Simulation summary

Ba$_{2}$NiIrBr (No. 187) by r²SCAN+rVV10 -> mass density 7.11 g cm⁻³, energy above the lowest-energy combination of other phases -38 meV atom⁻¹, energy of cohesion 4.61 eV per atom, electronic DOS g(E$_{F}$) 0.48 per eV per atom
Pd$_{4}$Ga$_{3}$Si (No. 146) by isotropic Eliashberg theory in PBEsol -> isotropic Migdal–Eliashberg critical temperature 0.0 K
barium cadmium pyrophosphate (No. 2) by r²SCAN+rVV10 -> mass density 4.79 g cm⁻³, energy above the lowest-energy combination of other phases -23 meV atom⁻¹, energy of cohesion 5.42 eV per atom
BaSn$_{2}$V$_{2}$O$_{8}$ (No. 166) by DFT-r2SCAN -> theoretical energy band gap 2.55 eV